Computed values

Formula  System  Theory  Remark  Result
bare Cu(111)  Cl atom (in Cl3Mo; bonded to Mo, and to 2 Cu of the surface) of the adsorbed product of the step MoCl4* → MoCl3* + Cl* (earlier: MoCl5 dissociates at its bond to Cl), coverage 1.14 per nm²  r2SCAN+rVV10  the product may have lower forms  r(Cl-Mo) 2.42 Å; shortest adsorbate–surface Cl–Cu distance 2.56 Å; d_max(Cl–Cu_surf) 2.60 Å; height above the topmost non-hydrogen atom of the adsorbate-free surface 2.3 Å
dimerized (100) surface of Si0.5Ge0.5 with (2×1) periodicity and one chlorine atom adsorbed on each dimer atom  Cl atom (in Cl2MoO2; bonded to Mo; one of 2 alike) of reacted MoO2Cl2 (turned into Cl3MoO2 (with Cl from the slab, on Si)), coverage = 0.82/nm2  r2SCAN+rVV10  one random arrangement of the alloy; other products may be lower  r(Cl-Mo) 2.29 Å; height above the topmost non-hydrogen atom of the adsorbate-free surface 2.2 Å
bare Rh(111)  Cl atom (in Cl2MoO; bonded to Mo, and to Rh of the surface) of reacted MoOCl4 (split into Cl2MoO (on Rh) and 2 × Cl (on Rh)), coverage 1.01 per nm²  r2SCAN+rVV10  other products may be lower  r(Cl-Mo) 2.35 Å; bond length between adsorbate Cl and surface Rh 2.44 Å; height above the topmost non-hydrogen atom of the adsorbate-free surface 2.5 Å